Simulation summary

HSE run on BaSr2Mg2Cu2As2P2 (P-3) finished: calculated smallest valence-to-conduction band separation at the same k-point = 1.57 eV, calculated electronic band gap E_g with SOC included = 1.15 eV, calculated density = 4.50 g cm⁻³, energy relative to competing phases = 36 meV per atom
HSE run on Ga3AlSb4 (P-43m) finished: calculated smallest valence-to-conduction band separation at the same k-point = 1.09 eV, calculated electronic band gap E_g with SOC included = 0.82 eV
HSE run on Al2VO5 (Cmcm) finished: calculated smallest valence-to-conduction band separation at the same k-point = 2.71 eV
HSE run on ordered Mg0.5Zn0.5Se0.5S0.5 (P3m1) finished: calculated smallest valence-to-conduction band separation at the same k-point = 3.09 eV
HSE run on KNaSrTaO4F (P2_1/c) finished: calculated smallest valence-to-conduction band separation at the same k-point = 5.65 eV
HSE run on LiHgZn3InS6 (P1) finished: calculated smallest valence-to-conduction band separation at the same k-point = 2.62 eV, calculated electronic band gap E_g with SOC included = 2.61 eV
HSE run on BiScSiO5 (P21/c) finished: calculated smallest valence-to-conduction band separation at the same k-point = 5.29 eV, calculated electronic band gap E_g with SOC included = 4.68 eV
HSE run on La2GaN3 (C2/c) finished: calculated smallest valence-to-conduction band separation at the same k-point = 2.79 eV, calculated electronic band gap E_g with SOC included = 2.63 eV
HSE run on Cd2Sb4SiBr8 (P3m1) finished: calculated smallest valence-to-conduction band separation at the same k-point = 1.42 eV
r2SCAN+U run on ordered W0.5Mo0.5O3 (P2/m) finished: calculated smallest valence-to-conduction band separation at the same k-point = 2.17 eV
HSE run on BaHf(BO3)2 (R-3) finished: calculated smallest valence-to-conduction band separation at the same k-point = 6.70 eV, calculated density = 5.49 g cm⁻³, energy relative to competing phases = -34 meV per atom
HSE run on ZnHfO3 (R3c) finished: calculated smallest valence-to-conduction band separation at the same k-point = 5.38 eV, calculated electronic band gap E_g with SOC included = 5.38 eV
HSE run on AlO (P6_3/mmc) finished: calculated smallest valence-to-conduction band separation at the same k-point = 1.98 eV
HSE run on IrN6F (Pnma) finished: calculated smallest valence-to-conduction band separation at the same k-point = 1.44 eV
HSE run on Mg2CdB30C6N24 (P-3) finished: calculated smallest valence-to-conduction band separation at the same k-point = 2.16 eV, calculated electronic band gap E_g with SOC included = 1.83 eV
HSE run on ordered CdSe0.2S0.8 (R3m) finished: calculated smallest valence-to-conduction band separation at the same k-point = 1.71 eV